DFT results

At the SCAN level, Ti3ZrO8 [#3] (-1.6% uniaxial strain along [001]) (remark: doubtful) shows a directional harmonic mean hole mass ⟨1/mh*⟩⁻¹ of 2.239 mₑ.